compound  system  method  remark  mean H-C ICOHP (added H bonded to 1 C) [eV]  mean H-C bond order ICOBI (added H bonded to 1 C)
initially bare 4H-SiC(11-20), after adsorbing 14.9 HCl per nm²  1.07 nm² cell  r2SCAN+rVV10  a rebuilt layer, which a real surface needn't reach; from a provisional projection  -8.59  0.88